Calculated properties

Compound; Symmetry; Case; Functional; Remark; Result
1T-SnSe2; -; atomically thin sheet, 2 layers thick; PBE+D3(BJ); -; "mean nearest-neighbor separation 2.730 Å; thickness between the outermost atoms 9.191 Å; mean interlayer d-spacing 5.996 Å"
In4PAs2Sb; P3m1; Ge substituting for P, 1 in 4; DFT-PBE; doubtful: it includes the strain energy of another functional's geometry; substitutional energy 0.8 eV